Calculated properties

compound	symmetry	case	functional	remark	result
amorphous SiO2 with a surface Si-CH3 density of 4.1 nm⁻²	-	surface O atom (bonded to Si, and to Zr of the adsorbate; 0.5 Å below the adsorbate-free surface's top heavy atom) beside reacted ZrCl4 (split into Cl3Zr (on O) and Cl (on Si)), coverage 0.69 per nm²	r2SCAN ΔSCF on r2SCAN+rVV10 geometries	its lab check passed, but had no case like this; one small patch, and a learned potential made the glass; other products may be lower	core-level O 1s binding energy (from the vacuum level of the adsorbate-free surface, calibrated to one measured line) 536.64 eV; core-level O 1s binding-energy shift (relative to the substrate's own line) -0.70 eV; initial-state part of the O 1s shift (relative to the substrate's own line) 0.05 eV; final-state (screening) part of the O 1s shift (relative to the substrate's own line) -0.75 eV
elementary step CHCHCHCHCH* → CHCHCCHCH* + H* on the Ni-terminated (100) surface of δ-Ni2Si (axes b < a < c)	-	-	harmonic transition-state theory on optB88-vdW//rev-vdW-DF2	the same calculation in rev-vdW-DF2 missed its lab check on barriers	log10 of the forward rate constant in s⁻¹ (200 °C) 4.0; log10 of the forward rate constant in s⁻¹ (300 °C) 5.6; log10 of the forward rate constant in s⁻¹ (400 °C) 6.8; log10 of the backward rate constant in s⁻¹ (300 °C, per site at unit coverages) 5.3
otherwise H-covered Ge (001)-2×1 surface with +1.5% in-plane lattice strain	-	reaction Cl* + H* → HCl(g) (recombinative desorption) at the two atoms of one dimer (Ge-Cl and Ge-H), 2.64 nm² cell	RPBE//r2SCAN+rVV10	r2SCAN+rVV10 missed its lab check on barriers; no saddle was found	activation barrier 1.46 eV
amorphous Si3N4 with 4.3 NH2 and 4.3 NH per nm²	-	bis(cyclopentadienyl)ruthenium adsorbed on a full inhibitor layer of acetic acid (bound by AcOH + NH2* → C2H3O2* + NH3; 4.3 per nm²), less one molecule per cell,, 1.16 nm² cell	rev-vdW-DF2//r2SCAN+rVV10	not checked against measurements; one patch of a glass that a learned potential made; the slab has a lower form	molecular adsorption energy (negative if bound) -0.68 eV
HfO2	Pca21	interstitial O, charge -1, spin 1/2, about C1 symmetry, nucleus: Hf with 7 O at 2.05 to 2.21 Å, 2.07 Å from the atom with the most spin	r2SCAN on HSE06 geometries	this charge is never the stable one; the electron may be partly the host's own	net spin on the atom (in its Voronoi cell) -0.009 electrons
BaTiO3 with the ilmenite structure	-	stress-free	LDA	not checked against measurements; the ilmenite-type cell's phonons weren't tested	energy relative to the perovskite phase 748.2 meV per formula unit
CoSi film grown by thermal ALD from sequential CoCl2 and SiH3Cl exposures, in that order, on Co/Si-terminated CoSi(100)	-	doses: 10 Pa for 2 s then 100 Pa for 10 s, with 5 s purges	a mean-field microkinetic model on optB88-vdW//rev-vdW-DF2 (worse than guessing on published processes)	this model missed its lab check; growth from the precursor alone may be false; some by-products' volatility is assumed; unlimited, CVD-like growth from an endless supply of gas, off the film's composition; the amount may depend on the film's assumed reach	net Co growth per cycle (400 °C) 37 atoms/nm²; net Si growth per cycle (400 °C) 74 atoms/nm²
Br + Nb system (two neutral atoms in free space)	-	lowest electronic state found, classical scattering by the repulsive part of the potential, by centre-of-mass energy	scalar-relativistic r2SCAN	not checked against measurements	momentum-transfer cross section (at 100 eV) 4.78 Å²; momentum-transfer cross section (at 300 eV) 2.96 Å²; momentum-transfer cross section (at 1000 eV) 1.55 Å²; momentum-transfer cross section (at 3000 eV) 0.822 Å²
isolated Ru adatom at the A step of stepped Ag(111) (square microfacet)	-	-	transition-state theory on PBEsol with r2SCAN+rVV10's prefactor	the same calculation in r2SCAN+rVV10 missed its lab check on barriers; the adatom is metastable, as it's lower once it enters or rearranges the surface; only a scale, as the barrier is under 3 kT	rate per path of hopping on the terrace (25 °C) 8.3e+10 s⁻¹; rate per path of hopping on the terrace (100 °C) 1.4e+11 s⁻¹; rate per path of hopping on the terrace (250 °C) 2.5e+11 s⁻¹; rate per path of hopping on the terrace (400 °C) 3.4e+11 s⁻¹
CsCl-type RuAl	-	Cr dopant on an Al site (Cr_Al)	RPBE	not checked against measurements	relaxation volume -1.6 Å³; slope of the formation energy with tensile biaxial strain in the (001) plane 20 meV/%; slope of the formation energy with tensile strain under uniaxial stress along [100] 7 meV/%
Ti3B4	Immm	(100) top surface, current in that plane and perpendicular to [010], single crystal with fully diffuse surfaces	r2SCAN + a Boltzmann size-effect model	not checked against measurements; its bulk resistivity comes from a calculation that missed its lab check	thin-film resistivity at 295 K (5 nm thick) 46.6 μΩ cm; thin-film resistivity at 295 K (10 nm thick) 33.7 μΩ cm; thin-film resistivity at 295 K (20 nm thick) 26.4 μΩ cm
gaseous ethoxytrimethylsilane (SiMe3(OEt))	-	C atom (bonded to 3 H and C), isolated molecule	RPBE ΔSCF on r2SCAN+rVV10 geometries	-	core-level C 1s binding energy (from the vacuum level, calibrated to one measured line) 290.47 eV; core-level C 1s binding-energy shift (relative to C bonded to 4 H in gaseous CH4) -0.37 eV